Computed values

r2SCAN gives lithium scandium niobium carbide (LiSc2NbC2) [P63/mmc] a min. optical phonon freq. (Γ point) of 15 cm-1 and a highest zone-centre vibrational wavenumber excluding the longitudinal-optical (LO) shift of 622 cm-1. r2SCAN+rVV10 predicts that Tm2TeO6 [P-31m] has a min. optical phonon freq. (Γ point) of -59 cm-1 and a highest zone-centre vibrational wavenumber excluding the longitudinal-optical (LO) shift of 654 cm-1. r2SCAN predicts that intermetallic NiBe3Al2 [Cmcm] has a min. optical phonon freq. (Γ point) of 168 cm-1 and a highest zone-centre vibrational wavenumber excluding the longitudinal-optical (LO) shift of 709 cm-1. r2SCAN+rVV10 gives Si(BO3)Cl [P-1] a min. optical phonon freq. (Γ point) of 35 cm-1 and a highest phonon frequency at Γ with the non-analytical term correction of 1460 cm-1. r2SCAN+rVV10 gives MgH2F4 [P21/c] a min. optical phonon freq. (Γ point) of 89 cm-1 and a highest phonon frequency at Γ with the non-analytical term correction of 2941 cm-1. r2SCAN+U gives CoF4 [P21/c] a min. optical phonon freq. (Γ point) of 78 cm-1 and a highest zone-centre vibrational wavenumber excluding the longitudinal-optical (LO) shift of 790 cm-1. r2SCAN+rVV10 gives VO2F [P21/c] a min. optical phonon freq. (Γ point) of 93 cm-1 and a highest phonon frequency at Γ with the non-analytical term correction of 1034 cm-1. r2SCAN+rVV10 gives CoO(OH) [Pmn21] a min. optical phonon freq. (Γ point) of 267 cm-1 and a highest phonon frequency at Γ with the non-analytical term correction of 1851 cm-1. lattice dynamics at Γ (perturbation theory in HSE06, with r2SCAN's k-mesh correction) predicts that calcium copper sulfide (CaCu2S2) [I41/amd] has a min. optical phonon freq. (Γ point) of 32 cm-1 and a highest zone-centre vibrational wavenumber excluding the longitudinal-optical (LO) shift of 403 cm-1. r2SCAN gives titanium iron arsenide (TiFeAs) [P4/nmm] a min. optical phonon freq. (Γ point) of 113 cm-1 and a highest zone-centre vibrational wavenumber excluding the longitudinal-optical (LO) shift of 289 cm-1. r2SCAN predicts that intermetallic Co2Pt [Cmcm] has a min. optical phonon freq. (Γ point) of 116 cm-1 and a highest zone-centre vibrational wavenumber excluding the longitudinal-optical (LO) shift of 246 cm-1. r2SCAN+rVV10 gives magnesium cadmium sulfide (Mg3CdS4) [Cmmm] a min. optical phonon freq. (Γ point) of 92 cm-1 and a highest zone-centre vibrational wavenumber excluding the longitudinal-optical (LO) shift of 335 cm-1. r2SCAN+rVV10 predicts that Rb2TeSe4 [C2/m] has a min. optical phonon freq. (Γ point) of 41 cm-1 and a highest phonon frequency at Γ with the non-analytical term correction of 256 cm-1. r2SCAN+D4 predicts that bismuth chloride (BiCl3) [Pnma] has a min. optical phonon freq. (Γ point) of 23 cm-1 and a highest phonon frequency at Γ with the non-analytical term correction of 317 cm-1. r2SCAN+rVV10 gives BeP2O4F4 [I4122] a min. optical phonon freq. (Γ point) of 9 cm-1 and a highest phonon frequency at Γ with the non-analytical term correction of 1382 cm-1. r2SCAN+U gives elpasolite Cs2KFeF6 a min. optical phonon freq. (Γ point) of 65 cm-1 and a highest zone-centre vibrational wavenumber excluding the longitudinal-optical (LO) shift of 514 cm-1. r2SCAN+rVV10 predicts that As2TeSe2 [Cmc21] has a min. optical phonon freq. (Γ point) of 39 cm-1 and a highest phonon frequency at Γ with the non-analytical term correction of 269 cm-1. r2SCAN+rVV10 gives intermetallic NaCaBi [F-43m] a min. optical phonon freq. (Γ point) of 142 cm-1 and a highest phonon frequency at Γ with the non-analytical term correction of 175 cm-1. r2SCAN+rVV10 predicts that CsCdCl3 [P4/mmm] has a min. optical phonon freq. (Γ point) of -45 cm-1 and a highest phonon frequency at Γ with the non-analytical term correction of 336 cm-1. r2SCAN predicts that cesium potassium ruthenium oxide (CsKRuO4) [P-3m1] has a min. optical phonon freq. (Γ point) of -44 cm-1 and a highest zone-centre vibrational wavenumber excluding the longitudinal-optical (LO) shift of 868 cm-1. r2SCAN+rVV10 gives Te2SO7 [Pmn21] a min. optical phonon freq. (Γ point) of 58 cm-1 and a highest phonon frequency at Γ with the non-analytical term correction of 1228 cm-1. r2SCAN gives strontium indium tantalum oxide (Sr2InTaO6) [I4/m] a min. optical phonon freq. (Γ point) of -72 cm-1 and a highest zone-centre vibrational wavenumber excluding the longitudinal-optical (LO) shift of 830 cm-1. r2SCAN+rVV10 gives mercury palladium selenide (HgPdSe2) [C2/m] a min. optical phonon freq. (Γ point) of 49 cm-1 and a highest phonon frequency at Γ with the non-analytical term correction of 241 cm-1. r2SCAN+D4 gives Pt3S2Cl2 [Immm] a min. optical phonon freq. (Γ point) of 32 cm-1 and a highest zone-centre vibrational wavenumber excluding the longitudinal-optical (LO) shift of 501 cm-1. r2SCANh predicts that NaLi2BeAlS4 [P21] has a min. optical phonon freq. (Γ point) of 100 cm-1 and a highest zone-centre vibrational wavenumber excluding the longitudinal-optical (LO) shift of 560 cm-1. r2SCAN+rVV10 gives H30Si14C6O25 [P1] a min. optical phonon freq. (Γ point) of 12 cm-1 and a highest phonon frequency at Γ with the non-analytical term correction of 3150 cm-1. r2SCAN+rVV10 predicts that cesium nickel iodide (CsNiI3) [Pm-3m] has a min. optical phonon freq. (Γ point) of 52 cm-1 and a highest zone-centre vibrational wavenumber excluding the longitudinal-optical (LO) shift of 105 cm-1. r2SCAN+D4 gives SCl4 [P-1] a min. optical phonon freq. (Γ point) of 27 cm-1 and a highest phonon frequency at Γ with the non-analytical term correction of 458 cm-1. r2SCAN+D4 gives (H3PO)(PI3) [P1] a min. optical phonon freq. (Γ point) of 31 cm-1 and a highest zone-centre vibrational wavenumber excluding the longitudinal-optical (LO) shift of 2461 cm-1. r2SCAN gives tungsten cobalt boride (WCoB) [Pnma] a min. optical phonon freq. (Γ point) of 132 cm-1 and a highest zone-centre vibrational wavenumber excluding the longitudinal-optical (LO) shift of 614 cm-1.